Simulation summary

Q: What does r2SCAN with half a core hole give for an O atom (neighbours Zn at 1.93 Å (which has 4 O), Zn at 1.96 Å (2 O), Zn at 1.97 Å (5 O), In at 2.12 Å (5 O); 3.06 Å from the defect) at an O vacancy (charge 0; the missing O was bonded to 1 In and 3 Zn; nearest metals Zn at 1.4 Å, Zn at 1.8 Å, Zn at 1.9 Å, In at 2.3 Å and Zn at 3.0 Å) in indium zinc oxide (amorphous, 1 In per 1 Zn) (remark: such values missed their lab check; a learned potential made the glass)?
A: The change in oxygen K-edge X-ray absorption onset energy from that of the same atom without the defect is -0.29 eV and the shift of the intensity-weighted mean energy of the O K-edge absorption vs. the same atom with the defect absent is -0.04 eV.

Task: estimate the r2SCAN with half a core hole result for an O atom (of a hydroxyl; neighbours Ga at 1.88 Å (which has 4 O), In at 2.17 Å (5 O); H at 0.977 Å; 0.98 Å from the defect) at interstitial H (charge +1; as a hydroxyl; nearest metals Ga at 2.3 Å, Zn at 2.5 Å, In at 2.6 Å, Ga at 2.8 Å and Zn at 3.4 Å) in a-InGaZnO$_{4}$ (low density, 5.24 g/cc) (remark: such values missed their lab check; a learned potential made the glass; includes a lasting rearrangement of the glass).
Answer: change in oxygen K-edge X-ray absorption onset energy from that of the same atom without the defect 2.00 eV and shift of the intensity-weighted mean energy of the O K-edge absorption vs. the same atom with the defect absent 1.37 eV